| Formula | System | Functional | Remark | Result |
|---|---|---|---|---|
| Ce-substituted Pca2₁ HfO$_{2}$, 6.25% of cation sites | (111)-oriented film at -3% biaxial strain, single Hf$_{30}$Ce$_{2}$O$_{64}$ special quasirandom structure | r²SCAN+rVV10 | - | average transverse effective charge Z*$_{T}$ of Ce 5.52 e; average transverse effective charge Z*$_{T}$ of Hf 5.24 e; average transverse effective charge Z*$_{T}$ of O -2.63 e |
| monoclinic (P21/c) HfO2 with Ce on 3.12% of the cation sites | stress-free, one quasi-random Hf31CeO64 cell | r²SCAN+rVV10 | - | average transverse effective charge Z*$_{T}$ of Ce 5.44 e; average transverse effective charge Z*$_{T}$ of Hf 5.15 e; average transverse effective charge Z*$_{T}$ of O -2.58 e |
| tetragonal (P42/nmc) HfO$_{2}$ doped with 12.5 at.% Ce (cation basis) | on a (111) polar-phase template at +2% epitaxial strain, in its own energetically favored orientation, one Hf$_{28}$Ce$_{4}$O$_{64}$ quasirandom configuration | r²SCAN+rVV10 | the tetragonal cell is distorted, and is tetragonal only on average | average transverse effective charge Z*$_{T}$ of Ce 5.35 e; average transverse effective charge Z*$_{T}$ of Hf 5.27 e; average transverse effective charge Z*$_{T}$ of O -2.64 e |
| Ce-substituted ZrO$_{2}$ (monoclinic, P21/c) with a Ce cation fraction of 12.5% | on a (001) polar-phase template at -2% epitaxial strain, in its own energetically favored orientation, one Zr$_{28}$Ce$_{4}$O$_{64}$ quasirandom configuration | r²SCAN+rVV10 | the monoclinic phase is strongly distorted | average transverse effective charge Z*$_{T}$ of Ce 5.49 e; average transverse effective charge Z*$_{T}$ of Zr 5.39 e; average transverse effective charge Z*$_{T}$ of O -2.70 e |